GGA-PBEsol predicts that LuH<sub>2</sub>O<sub>2</sub>Cl(0 1 0) in P2<sub>1</sub>/m, monoclinic (5.2 Å film) has a calculated lowest direct band-gap energy E<sub>dir</sub> of 4.354 eV. HSE gives a thin film exposing the (010) face of AgAlTe<sub>2</sub> (about 9 Å thick ({110} on the underlying cubic axes)) a calculated lowest direct band-gap energy E<sub>dir</sub> of 1.324 eV. HSE gives GaAlSb<sub>2</sub> in Pmn2<sub>1</sub>, orthorhombic a calculated lowest direct band-gap energy E<sub>dir</sub> of 1.056 eV and a m<sub>h</sub>* (harmonic average over directions) of 0.167 m₀. r2SCAN+D3(BJ) gives a nanosheet of ScSb<sub>3</sub>Se<sub>4</sub>Te<sub>2</sub> in Pm, monoclinic (1 layer) a calculated lowest direct band-gap energy E<sub>dir</sub> of 1.335 eV. HSE predicts that Na<sub>2</sub>PtS<sub>2</sub> in Immm, orthorhombic has a calculated lowest direct band-gap energy E<sub>dir</sub> of 2.662 eV and a m<sub>h</sub>* (harmonic average over directions) of 1.046 m₀. r2SCAN+rVV10 gives a thin film exposing the (11-20) face of BeZnS<sub>2</sub> (about 7 Å thick ({110} on the underlying cubic axes)) a calculated lowest direct band-gap energy E<sub>dir</sub> of 3.904 eV. LDA predicts that PbF<sub>3</sub>(0 0 1) in Fm-3m, cubic (4.5 Å film) has a calculated lowest direct band-gap energy E<sub>dir</sub> of 3.680 eV. HSEsol predicts that MgCdO2 in Pmmn has a calculated lowest direct band-gap energy E<sub>dir</sub> of 3.114 eV.